Simulation summary

With N12-SX, we obtain for the (11-20) surface plane of HgPSb in P3m1 (thickness t = 3.8 Å) a calculated min. direct gap of 1.382 eV.